LuScNi2Sb2 (R3m), (11-20) surface, 4.3 Å film / GGA-PBEsol / surface energy 1.45 J/m²